Calculated properties

| crystal | space group | system | method | remark | result |
|---|---|---|---|---|---|
| rammelsbergite (NiAs2) | Pnnm, No. 58 | (101) slab, As termination above Ni | r2SCAN | - | surface energy per unit area 0.72 J/m2 |
| BaZrO3 | I4/mcm, No. 140 | point defect Ba_Zr | r2SCAN with HSE06 band edges | - | (0/2-) thermodynamic transition level above the valence band edge 1.49 eV; (0/2-) thermodynamic transition level below the conduction band edge 3.21 eV |
| ScTi2N(100) surface | Cmmm, No. 65 | ScTi2N termination above ScTi2N | r2SCAN | - | Δz of surface Ti (positive away from the slab center) -0.07 angstrom; Δz of surface N (positive away from the slab center) 0.10 angstrom; Δz of surface Sc (positive away from the slab center) -0.10 angstrom |
| Sr3Ge2B6O16 | P-1, No. 2 | point defect Ge_B, Wyckoff position 2i (0.27, 0.74, 0.3), at the chemical potential limit that most favours the defect | r2SCAN with HSE06 band edges | - | formation energy at the VBM for charge state +1 -2.25 eV; formation energy at the VBM for charge state 0 2.34 eV; formation energy at the VBM for charge state -1 5.94 eV |
| CaAl2Si2-type BaMg2As2 | P-3m1 | Al on Mg's site | r2SCAN+rVV10 with HSE06 band edges | - | (+/0) thermodynamic transition level above the valence band edge 1.64 eV; (+/0) thermodynamic transition level below the conduction band edge 0.03 eV |
| InAlN2 | Pmc21 | (100) surface, ending in InN over AlN, from the bulk band edges | r2SCAN | - | electron affinity 3.35 eV |
| ordered CdTe0.875Se0.125(100) surface | F-43m, No. 216 | a half-occupied layer of Cd termination above Te3Se, from the bulk band edges | r2SCAN+rVV10 | - | electron affinity 4.36 eV |
| demartinite (K2SiF6) | - | (10-10) slab, a half-occupied layer of K termination above F, from the bulk band edges | HSE06 | - | electron affinity -1.13 eV |
| scheelite-type HfGeO4(101) surface | - | O termination above Ge, from the bulk band edges | r2SCAN | - | ionization potential (IP) 8.26 eV |
| gamma-orthorhombic B(010) surface | - | B (out of 3 B) termination above 2 B (out of 3 B), 2 B, 2 B, 2 B, 2 B, 3 B, 3 B and 2 B, from the bulk band edges | r2SCAN | - | ionization potential (IP) 5.99 eV |
| Sc3PN(100) surface | Cmcm, No. 63 | Sc3PN termination above Sc3PN | r2SCAN | - | Δz of surface P (positive away from the slab center) 0.00 angstrom; Δz of surface N (positive away from the slab center) -0.35 angstrom |
| BeGeP2(001) surface | I-42d, No. 122 | a half-occupied layer of P termination above BeGe, from the bulk band edges | r2SCAN | - | ionization potential (IP) 5.71 eV |
| K3O(NO2) | I4cm, No. 108 | (310) slab, O termination above a half-occupied layer of N and K, from the bulk band edges | r2SCAN | - | ionization potential (IP) 2.61 eV |
| NaAgCl4 | P21/c | - | r2SCAN+rVV10 | - | energy per unit area required to peel a layer from the bulk 13.3 meV/Å²; E_exfoliation 59 meV/atom; ionisation energy I of the free-standing layer 8.12 eV; monolayer electron affinity χ 6.83 eV |
| ZrSiO4 | I4_1/amd, No. 141 | point defect V_O | HSE06 | - | metastable (2+/+) thermodynamic transition level above the valence band edge 3.71 eV; metastable (2+/+) thermodynamic transition level below the conduction band edge 2.74 eV; metastable (+/0) thermodynamic transition level above the valence band edge 3.03 eV; metastable (+/0) thermodynamic transition level below the conduction band edge 3.42 eV |
| Y3Si5(031) surface | Fdd2, No. 43 | 2 Si termination above 3 Y | r2SCAN | - | E_vac − EF 3.75 eV |
| rutile SnO2 | - | tin-vacancy-assisted migration of tin-site hafnium, 4- charge state | RPA+ on HSE06's orbitals | r2SCAN's barrier changed by -0.36 eV from the smaller supercell to the larger, so it may not be converged in the cell's size; r2SCAN's value in the smaller cell, where this and the later corrections are taken, differs from the larger cell's by 0.36 eV; this method missed its lab check | migration barrier along [0 0 1] 3.48 eV |
| ScTi2N3 | Immm, No. 71 | isolated Cu solute atom | r2SCAN | it replaces Ti; with a chemical potential of -2.86 eV for the replaced atom | solution energy E_sol (elemental solute reference) 1.80 eV |
| Bi3Ga5O12 | Ia-3d, No. 230 | point defect Bi_Ga, Wyckoff 16a (0, 0, 0), at the chemical potential limit that most favors the defect | r2SCAN with HSE06 band edges | further charges may be stable | formation energy at the VBM for charge state +2 -1.66 eV; formation energy at the VBM for charge state +1 -0.07 eV; formation energy at the VBM for charge state 0 1.24 eV |
| fcc Cs(110) surface | - | a half-occupied layer of Cs termination above Cs | r2SCAN | - | surface energy per unit area 0.08 J/m2 |
| C14H16Ag2F6N6O8S2(001) surface | C2/m, No. 12 | O termination above 2 H, from the bulk band edges | HSE06 | - | electron affinity 3.70 eV |
| NiSn(SO4)2(001) surface | C2/m, No. 12 | a half-occupied layer of Sn termination above O, from the bulk band edges | HSE06 | - | electron affinity 2.05 eV |
| In3Te2Se2 | R-3m, No. 166 | random substitutional alloy | r2SCAN+rVV10 | - | atomic volume 28.3 Å³ per atom |
| NaCl-type NaH(110) surface | - | a half-occupied layer of NaH termination above NaH, from the bulk band edges | HSE06 | - | ionization potential (IP) 5.02 eV |